Calculated properties

According to PBE+D3(BJ), NbMoS2Se2 in Pm has a lattice constant a of 5.713 Å, a lattice constant b of 3.298 Å, a lattice constant c of 6.335 Å, a density of 6.017 g/cm³, a mean distance to the nearest neighbour of 2.455 Å and a β of the conventional cell of 108.2 °. At the AM05 level, neutral H at an interstitial site in hexagonal Co6MoTi in P-6m2 (24-atom supercell, elemental reference states) (remark: doubtful: it includes the strain energy of another functional's geometry) shows a formation energy of -0.14 eV. According to rev-vdW-DF2, a 2D form of monoclinic Br4MnZn in P2/m (thickness 1 layer) has a mean distance to the nearest neighbour of 2.647 Å, a height between the outermost atoms of 3.029 Å, a lattice constant a of 3.786 Å and a lattice constant b of 6.585 Å. At the DFT-PBE level, a neutral H interstitial in ZrTaCN in R3m (28-atom cell) shows a density of states within about 0.4 eV of the Fermi level of 0.301 states/eV per atom. According to PBE+D3(BJ), monoclinic Se3Sn2Te3Zn2 in Cm has a mean spacing of the layers of 7.285 Å. According to PBEsol+D3(BJ), the (001) surface of LiGaO2 in P41212 (9.6 Å film) (remark: doubtful: it includes the strain energy of another functional's geometry) has a surface energy of 1.81 J/m². At the AM05 level, the (110) cubic O2Ru surface in Pa-3 (film 5.1 angstroms in thickness) (remark: doubtful: it includes the strain energy of another functional's geometry) shows a surface energy of 1.96 J/m². At the DFT-PBE level, cubic AsBaPt in P2_13 shows a volume of 26.5 Å³ per atom. According to DFT-PBEsol, Ta-site W in trigonal NNbTa in P3m1 (1 of 9 replaced) has a substitution energy of 1.38 eV. At the DFT-PBEsol level, O-site N (site 1 of 2) in tetragonal HfO8Si2Zr in I-4m2 (doped with 4.17% nitrogen) shows a net spin moment of the cell of 1 μB and a largest spin moment on one atom of 0.271 μB. As measured, the (110) surface of GaP (F-43m) has an electron affinity of 3.45 eV (single crystal, (110) face, cleaved surface, approximate preliminary value, photoemission). According to DFT (r2SCAN), the (110) zinc blende GaP surface in F-43m (film 11.5 angstroms in thickness) has an electron affinity of 4.22 eV. According to DFT-PBE, the (010) monoclinic AlGaLi2O4 surface in C2/m (film 5.8 angstroms in thickness) has an electron affinity of 3.17 eV.